{"compound": "densified amorphous SiO2", "system": "one Ar atom, at one cell's bottleneck, in a ring of 8 Si and 8 O atoms, centred 1.9 Å from the nearest atom of the undisturbed glass, closest contact Ar to O 2.49 Å", "method": "transition-state theory on r2SCAN+rVV10", "remark": "not checked against measurements; the glass is a bond-switching model; uncertain by an order of magnitude or more; a real film may be far more permeable", "decimal logarithm of the permeability P (mol m⁻¹ s⁻¹ Pa⁻¹) of that simulation cell in the dilute-gas limit at 25 °C": -41.0, "decimal logarithm of the permeability P (mol m⁻¹ s⁻¹ Pa⁻¹) of that simulation cell in the dilute-gas limit at 200 °C": -31.1, "decimal logarithm of the permeability P (mol m⁻¹ s⁻¹ Pa⁻¹) of that simulation cell in the dilute-gas limit at 400 °C": -26.1, "decimal logarithm of the permeability P (mol m⁻¹ s⁻¹ Pa⁻¹) of that simulation cell in the dilute-gas limit at 900 °C": -21.0}